First-principles data

gaseous IrCp, name: (cyclopentadienyl)iridium by ωB97M-V//ωB97X-D3(BJ) -> Ir 5d character of the vertically ionized orbital 50 %, C 2p character of the vertically ionized orbital 45 %, portion of the vertically ionised orbital falling outside the shells occupied in the free atoms 5 %, rms radius of the orbital vacated by ionization without geometry relaxation 1.8 angstrom
gaseous Ir(Me-amd)(cod), name: (1,5-cyclooctadiene)(N,N'-dimethylacetamidinato)iridium by ωB97M-V//ωB97X-D3(BJ) -> Ir 5d character of the vertically ionized orbital 77 %, Ir 6s character of the vertically ionized orbital 9 %, N 2p character of the vertically ionized orbital 5 %, C 2p character of the vertically ionized orbital 4 %, rms radius of the orbital vacated by ionization without geometry relaxation 1.4 angstrom
gaseous Ir(NH2)3, name: triamidoiridium by ωB97M-V//ωB97X-D3(BJ) -> Ir 5d character of the vertically ionized orbital 71 %, Ir 6s character of the vertically ionized orbital 24 %, N 2p character of the vertically ionized orbital 4 %, rms radius of the orbital vacated by ionization without geometry relaxation 1.3 angstrom
gaseous IrCl(NH2), name: amidochloroiridium by ωB97M-V//ωB97X-D3(BJ) (remark: a ground state's spin is unsure) -> Ir 5d character of the vertically ionized orbital 53 %, Ir 6s character of the vertically ionized orbital 36 %, N 2p character of the vertically ionized orbital 5 %, Cl 3p character of the vertically ionized orbital 5 %, rms radius of the orbital vacated by ionization without geometry relaxation 1.4 angstrom